First-principles data

Heusler FeCo2In (Fm-3m), +2% uniaxial strain along [111], other dimensions held; DFT-PBE; mean Fermi velocity: 5.203 10⁵ m/s; largest spin moment on one atom: 2.879 μB
Hf₂ZrS₆, free-standing 2D crystal; DFT-PBEsol; lattice constant a: 3.606 Å; lattice constant b: 18.73 Å; mean distance to the nearest neighbour: 2.528 Å; height between the outermost atoms: 2.899 Å; shortest distance from Zr to its first shell of neighbours: 2.546 Å; longest distance from Zr to its first shell of neighbours: 2.552 Å
CuZrTeO₆ (P4₂nm); DFT-HSE06; magnetic moment: 0.11 μB per atom
Mn₅CdSe (P4/mmm); DFT-PBEsol; volume: 14.2 Å³ per atom
germanium-III; vdW-DF-cx; bulk modulus: 63 GPa; vs observed: bulk modulus 76 GPa (Ge-III, st12, pressure derivative fixed at 5, compression)
ZrCuSi2 (P4/nmm); DFT-PBEsol; density of states within about 0.2 eV of the Fermi level: 0.404 states/eV per atom
PbMg₂I₆ (R3m); PBE+D3(BJ); density: 5.212 g/cm³; mean distance to the nearest neighbour: 3.027 Å; lattice constant a: 4.228 Å; lattice constant c: 62.79 Å; mean distance from the Mg site to its 6 nearest neighbours: 2.940 Å
1T-HfSe2 (P-3m1); optB88-vdW; lowest optical phonon at the zone centre (negative if imaginary): 93.82 cm⁻¹